DFT results

Task: estimate the r2SCAN result for a V contact on BAs(110).
Answer: interface energy E_int 0.74 J/m²

Q: What does r2SCAN give for a-Sc₀.₆Ti₀.₄O₁.₇ on a 4H-SiC substrate (remark: a learned potential made the glass)?
A: The density of the insulating layer is 3.516 g/cm^3 and the ε∞ of the gate dielectric is 4.293.

Q: What does r2SCAN+rVV10 with HSE06 band edges give for a MgO(100) (Fm3̄m)/Rb₂PtS₂(011) (Immm) heterostructure?
A: The valence band offset of MgO with respect to Rb₂PtS₂ is -2.21 eV and the conduction band offset of MgO with respect to Rb₂PtS₂ is 2.07 eV.

Task: estimate the r2SCAN+rVV10 with HSE06 band edges result for Im-3m Nb(110) on Pnma InSbS3(001) (remark: this method failed a lab check: a barrier's change between two metals on one substrate).
Answer: electron barrier height 0.13 eV and hole barrier height 2.02 eV

Q: What does r2SCAN give for Be replacing Al or Ga at the interface of Al₀.₅Ga₀.₅As grown on GaAs(001) (2D concentration of 1.56×10¹⁴ atoms per cm²)?
A: The bulk-to-interface segregation energy ΔE_seg (GaAs bulk reference) is 0.03 eV, the bulk-to-interface segregation energy ΔE_seg (Al₀.₅Ga₀.₅As bulk reference) is -0.16 eV and the dopant energy in bulk Al₀.₅Ga₀.₅As relative to bulk GaAs is 0.19 eV.

Task: estimate the r2SCAN with HSE06 band edges result for a Ti₂N contact on GaN(101̄0) (remark: this method failed its lab check).
Answer: electron barrier height 0.79 eV and hole barrier height 2.37 eV

Task: estimate the r2SCAN with HSE06 band edges result for NbIr on Ga2AsP(110) (remark: this method failed its lab check).
Answer: electron barrier height 0.88 eV and hole barrier height 0.93 eV

Task: estimate the r2SCAN with HSE06 band edges result for a NbB contact on AlGaN₂(0001) (remark: this method failed its lab check).
Answer: electron barrier height 1.95 eV and hole barrier height 2.23 eV